DFT results

According to r2SCAN meta-GGA, Al9 Ce2 Mn8 (R-3m, #166) has a volume per atom of 17 Å³/atom.
At the HSE06 hybrid DFT level, elpasolite K2LiInF6 shows a computed Eg of 7.8 eV.
According to r2SCAN meta-GGA, Mn1 Na1 Te2 (I212121, #24) has a ρ of 4.35 g/cc, an energy relative to competing phases of 134 meV atom⁻¹ and a cohesive energy of 2.83 eV atom⁻¹. Measurements on Mn1 Na1 Te2 (P3m1) find a density of 4.068 g/cm³ (single crystal, X-ray density, single-crystal X-ray diffraction).
According to r2SCAN meta-GGA, Li4 O8 Pd3 (P4332, #212) (spin-unpolarized) has a volume per atom of 10 Å³/atom.